DFT results

DD-PBE0 on HSE06 geometries predicts that substitutional Ti on the Si site adjacent to substitutional P on the Si site in β-silicon nitride (charge -2, spin 1/2, about C1 symmetry, nucleus: Ti with 4 N at 1.93 to 1.99 Å, part of the defect and with the most spin) (remark: transition-metal guests' couplings missed their lab check; much of the isotropic part may be the PAW potential's error; the orbital term is left out, and may be large) has a ⁴⁷Ti isotropic hyperfine coupling constant of 32.7 MHz.
DD-PBE0 on HSE06 geometries predicts that substitutional Ru on the Ti site in tetragonal strontium titanate (I4/mcm, tetragonal) (charge +2, spin 1, about C1 symmetry, nucleus: Ti with 6 O at 1.88 to 2.01 Å, 3.93 Å from the atom with the most spin) (remark: hardly checked against measurements for such a metal; some of the distortion may be the host's own) has a ⁴⁷Ti isotropic hyperfine coupling constant of 0.64 MHz and a dipolar hyperfine constant T for ⁴⁷Ti (A∥ = a$_{iso}$ + 2T) of -0.02 MHz.